When a Na contact to CdS(10-10) is calculated with r²SCAN with HSE06 band edges (remark: this method failed a lab check: a barrier's change between two contacts on one III–V crystal; this method failed a lab check: a barrier's change between two nitrides or other such compounds on Si or Ge), the n-SBH is -0.44 eV and the p-SBH is 2.60 eV.
We ran r²SCAN with HSE06 band edges on an YTe contact to H-terminated diamond(110) (remark: this method failed its lab check) and found that its n-SBH is 4.90 eV and its p-SBH is 0.40 eV.